When C3Ta2Zr [Immm] is calculated with r²SCAN, the V/N is 11.7 Å³/atom.